When a Cs₂GeBr₆(111) slab in Fm3̄m (12.3 Å slab) is calculated with DFT-HSE06, the calculated minimum direct band gap is 2.359 eV. We ran BEEF-vdW on a neutral aluminum vacancy defect (next to 2 Ag, 4 Al and 6 Ti) in Ti₃AgAl₄ in P2/m (supercell of 32 atoms) and found that its density of electronic states g(E) within roughly 0.4 eV on either side of the Fermi level is 0.795 states/eV per atom. We ran DFT-r2SCAN on ordered Mg₀.₃₇₅Cd₀.₂₅Zn₀.₃₇₅S in Pm and found that its a-axis length is 6.875 Å, its lattice parameter b is 3.966 Å and its c lattice constant is 13.00 Å. We ran DFT-r2SCAN on the neutral hafnium self-interstitial in ordered Hf₀.₂₅Zr₀.₇₅O₂ in I4̄2m (supercell of 24 atoms) and found that its median optical transition energy E_med is 2.073 eV. When the (010) surface of AgAuCuSn in P21/m (9.0 Å film) is calculated with DFT-r2SCAN, the work function Φ is 4.52 eV. When MgZn₂Te₃ in Cmc2₁ is calculated with DD-r²SCANH, the calculated largest energy gap near the Fermi level is 2.691 eV and the calculated E_gap (HOMO-LUMO) is 2.691 eV. When SrGe2I5Br in Cm is calculated with HLE16, the m_e* is 0.84 m_0. We ran SOGGA11 on CaNi₃ in R3̄m (remark: doubtful) and found that its magnetic moment is 0.17 μB/atom. When KRbSn₂S₂O in C2/m is calculated with DFT-HSE06, the calculated energy gap is 1.41 eV. We ran DFT-r2SCAN on a neutral radium vacancy defect in RaThN₂ in P6₃/mmc (supercell of 32 atoms) (remark: doubtful: the moment doesn't fit the electron count, so bands are partly filled on this k-mesh) and found that its calculated largest energy gap near the Fermi level is 0.880 eV and its calculated E_gap (HOMO-LUMO) is 0.000 eV. When a neutral Cl vacancy in Fr2SiCl6 in Fm-3m (36-atom cell, from the pure elements) is calculated with DFT-HSE06 (remark: doubtful: it includes the strain energy of another functional's geometry), the formation enthalpy is 2.81 eV. We ran DFT-r2SCAN on a TlPbBr₃(100) slab in Cmcm (8.7 Å slab) and found that its ionization potential is 6.30 eV.